DFT results

r2SCAN+rVV10 run on α-cristobalite SiO2(101) with 4.9 single silanols per nm², etch step (*O)3ZrF + H2O(g) → (*O)2ZrF(OH)···*OH (H2O adding across the Zr-O back bond; Zr in place of the reacting Si atom), 1.63 nm² cell finished: calculated thin-slab bandgap (before the etch step, surface states included) = 6.46 eV, calculated energy gap Eg of the thin slab with its surface states at the transition state = 6.09 eV, calculated E_gap (thin slab, incl. surface states, products adsorbed) = 6.17 eV
HSE06-D3(BJ)//r2SCAN+rVV10 run on Si(100)-2×1 with the dangling bond of every dimer atom saturated by one Cl, etch step (*O)(*Si)(*SiCl)SiCl + Cl2(g) → (*Si)(*SiCl)SiCl2 + *OCl (Cl2 breaking the Si-O back bond; O inserted in one of its back bonds), 1.18 nm² cell (remark: its k-points omit Γ, so the gap may be too wide) finished: calculated thin-slab bandgap (before the etch step, surface states included) = 2.16 eV, slab HOMO energy vs. vacuum before the reaction step = -6.58 eV, lowest unoccupied level of the slab relative to the vacuum level before reaction = -4.42 eV, calculated electronic gap of the thin product slab (surface states included, no gas-phase products present) = 2.09 eV, highest occupied energy level of the slab relative to vacuum after the reaction step and removal of any gaseous product = -6.61 eV, E_LUMO of the reacted slab (E_vac = 0, any gas product removed) = -4.52 eV